First-principles data

| formula | space group | theory | calculated E$_{g}$^dir [eV] |
|---|---|---|---|
| Pb$_{2}$PoTe | P4/mmm | hybrid DFT (HSE06) | 0.65 |